When a Cu_S center (site 1 of 3) in HfS3 (hafnium trisulfide) (space group P2_1/m) (1 out of 24) is calculated with r2SCAN+D3(BJ), the lattice parameter along the a axis is 4.989 angstrom, the b is 3.594 angstrom, the c-axis lattice parameter is 8.994 angstrom, the average distance from the dopant atom to the nearest neighboring atom is 2.241 angstrom and the per-atom volume change ΔV/V0 is -2.401 %. When a neutral Zn vacancy (site 1 of 3) in ZrRh3Zn2 (space group P-3m1) (36-atom cell, from the pure elements) is calculated with HSE06 hybrid DFT (remark: doubtful: it includes the strain energy of another functional's geometry), the defect formation energy is 2.94 eV.